First-principles data

## hcp copper
TPSS results
DOS within ~0.2 eV of EF: 0.329 states/eV per atom
average Fermi velocity: 9.741 10⁵ m/s